Computed values

## (0001) face of hexagonal-phase La2O3 after hydroxylation, with OH at an areal density of 10.0 nm⁻², C atom (in C3H8AlO2; bonded to H, O and 2 C) of the adsorbed product of the step O-AlMe(OiPr)* + H2O → O-Al(OH)(OiPr)* + CH4 (earlier: AlMe2(OiPr) monomer binds at O-H and loses Me as CH4), surface coverage 0.83 nm⁻²
r²SCAN on r²SCAN+rVV10 geometries results
remark: one of several forms of this termination; the surface is metastable, as it has a lower form; the product may have lower forms
ground-state partial charge on C from Bader analysis: 0.61 e

## 4H-SiC in P63mc, Ga on Si's site next to interstitial O, 4H polytype, charge +1, on the Si site with 4 C at 1.88 to 1.89 Å and the C site with 4 Si at 1.88 to 1.90 Å
r2SCAN meta-GGA results
Bader charge of one C atom 1.7 Å from the defect center: -0.51 e
C Bader charge averaged over 2 atoms located 2.2 Å from the center of the defect: -2.50 e
Bader charge of one Si atom 2.6 Å from the defect center: 2.87 e
Bader charge of one C atom 2.6 Å from the defect center: -2.44 e
Bader charge of one C atom 2.8 Å from the defect center: -2.77 e
Si Bader charge averaged over 2 atoms located 2.9 Å from the center of the defect: 2.79 e

## bare Si(111), with adatoms and rest atoms (2×2), C atom (in CH3; bonded to 3 H, and to Si of the surface) of reacted AlMe3 (split into C2H6Al (on Si) and CH3 (on Si)), surface coverage 0.65 nm⁻²
r²SCAN on r²SCAN+rVV10 geometries results
remark: the real surface's full reconstruction is left out; other products may be lower
ground-state partial charge on C from Bader analysis: -0.77 e
final-state partial charge on C from Bader analysis, including the charge of the core hole: -1.39 e
Bader electron gain ΔN of the adsorbate in response to core ionization (overestimates the transferred charge): 0.27

## clean (0001) surface of α-quartz SiO2, reconstructed into siloxane bridges, C atom (bonded to 3 H and Al; one of 2 alike) of intact adsorbed AlMe2Cl, surface coverage 0.70 nm⁻²
r²SCAN on r²SCAN+rVV10 geometries results
ground-state partial charge on C from Bader analysis: -0.70 e
final-state partial charge on C from Bader analysis, including the charge of the core hole: -1.37 e
Bader electron gain ΔN of the adsorbate in response to core ionization (overestimates the transferred charge): 0.05

## bare β-Si3N4 (10-10) surface, C atom (bonded to 2 H, C and O) of intact adsorbed EtOH, surface coverage 0.76 nm⁻²
r²SCAN on r²SCAN+rVV10 geometries results
remark: a bond of the surface opens; less sure, as electrons probably drifted into a level that the hole pulls down
final-state partial charge on C from Bader analysis, including the charge of the core hole: -0.62 e
Bader electron gain ΔN of the adsorbate in response to core ionization (overestimates the transferred charge): 0.19

## bare Cu2O(111), C atom (in C3H7Cl2Si; bonded to 3 H and C) of reacted Si(nPr)Cl3 (split into C3H7Cl2Si (on Cu and O) and Cl (on Cu)), coverage 0.81 per nm²
r²SCAN on r²SCAN+rVV10 geometries results
remark: another termination may be more stable; the surface is metastable, as it has a lower form; includes a rearrangement of the slab; other products may be lower
ground-state partial charge on C from Bader analysis: -0.06 e
final-state partial charge on C from Bader analysis, including the charge of the core hole: -1.13 e
Bader electron gain ΔN of the adsorbate in response to core ionization (overestimates the transferred charge): 0.14

## fluorinated monoclinic HfO2(001), with 7.6 bridging F per nm², C atom (bonded to H and 2 C; one of 5 alike) of intact adsorbed aniline, coverage 0.95 per nm²
r²SCAN on r²SCAN+rVV10 geometries results
remark: one of several forms of this termination; the surface is metastable, as it has a lower form
ground-state partial charge on C from Bader analysis: 0.08 e
final-state partial charge on C from Bader analysis, including the charge of the core hole: -1.22 e
Bader electron gain ΔN of the adsorbate in response to core ionization (overestimates the transferred charge): 0.09
spread of initial-state C 1s binding-energy shifts over like sites (maximum minus minimum): 0.11 eV

## TaN(100) (cubic, clean, distorted), C atom (bonded to H, C and S, and to Ta of the surface; one of 2 alike) of intact adsorbed thiophene, surface coverage 0.65 nm⁻²
r²SCAN on r²SCAN+rVV10 geometries results
remark: the thin slab distorts; the surface is metastable, as it has a lower form
ground-state partial charge on C from Bader analysis: -0.36 e
final-state partial charge on C from Bader analysis, including the charge of the core hole: -1.10 e
Bader electron gain ΔN of the adsorbate in response to core ionization (overestimates the transferred charge): 0.69

## ZnO(10-10) (wurtzite), hydroxylated, with 3.0 terminal OH/nm², 3.0 bridging OH/nm² and 3.0 H2O/nm², C atom (in C9H24HfN3; bonded to 2 H, N and C; one of 3 alike) of the adsorbed product of the step O-H* + Hf(NEtMe)4 → O-Hf(NEtMe)3* + HNEtMe, surface coverage 0.75 nm⁻²
r²SCAN on r²SCAN+rVV10 geometries results
remark: the product may have lower forms
ground-state partial charge on C from Bader analysis: 0.45 e
final-state partial charge on C from Bader analysis, including the charge of the core hole: -0.72 e
Bader electron gain ΔN of the adsorbate in response to core ionization (overestimates the transferred charge): 0.08
spread of initial-state C 1s binding-energy shifts over like sites (maximum minus minimum): 0.35 eV

## Si0.5Ge0.5(100)-(2×1) slab whose dimer atoms each carry one Cl, C atom (in C5H5; bonded to 2 C, and to Si of the surface) of reacted MgCp2 (turned into C10H10ClMg (with Cl from the slab, on Cl and Si)), surface coverage 0.82 nm⁻²
r²SCAN on r²SCAN+rVV10 geometries results
remark: one random arrangement of the alloy; other products may be lower
ground-state partial charge on C from Bader analysis: -0.68 e

## clean TiN(100), C atom (in C4H10O3P; bonded to 2 H, C and P) of reacted BuPO3H2 (split into C4H10O3P (on Ti) and H (on Ti)), surface coverage 0.56 nm⁻²
r²SCAN on r²SCAN+rVV10 geometries results
remark: other products may be lower
ground-state partial charge on C from Bader analysis: -0.59 e

## bare Ru(0001), C atom (bonded to 2 H and 2 C) of intact adsorbed Si(nPr)(OMe)3, coverage 0.63 per nm²
r²SCAN on r²SCAN+rVV10 geometries results
ground-state partial charge on C from Bader analysis: 0.12 e
final-state partial charge on C from Bader analysis, including the charge of the core hole: -1.04 e
Bader electron gain ΔN of the adsorbate in response to core ionization (overestimates the transferred charge): 0.34

## bare Ta(110) surface, C atom (in CH3; bonded to 3 H, and to 3 Ta of the surface) of reacted Pt(MeCp)Me3 (split into C8H13Pt (on Ta) and CH3 (on Ta)), surface coverage 0.81 nm⁻²
r²SCAN on r²SCAN+rVV10 geometries results
remark: other products may be lower
ground-state partial charge on C from Bader analysis: -0.70 e
final-state partial charge on C from Bader analysis, including the charge of the core hole: -1.37 e
Bader electron gain ΔN of the adsorbate in response to core ionization (overestimates the transferred charge): 0.62

## bare Co(0001), C atom (in CH3; bonded to 3 H, and to 3 Co of the surface) of the adsorbed product of the step AlMe3 → AlMe2* + Me*, coverage 1.19 per nm²
r²SCAN on r²SCAN+rVV10 geometries results
remark: the product may have lower forms
ground-state partial charge on C from Bader analysis: -0.40 e
final-state partial charge on C from Bader analysis, including the charge of the core hole: -1.24 e
Bader electron gain ΔN of the adsorbate in response to core ionization (overestimates the transferred charge): 0.66

## Mo(110) with one threefold-site O atom per two top-layer Mo atoms (2×1 periodicity), C atom (bonded to H, 2 C and Ru; one of 4 alike) of intact adsorbed tricarbonyl(1,3-cyclohexadiene)ruthenium, surface coverage 0.89 nm⁻²
r²SCAN on r²SCAN+rVV10 geometries results
remark: a bond of the surface opens
ground-state partial charge on C from Bader analysis: -0.09 e
spread of initial-state C 1s binding-energy shifts over like sites (maximum minus minimum): 0.10 eV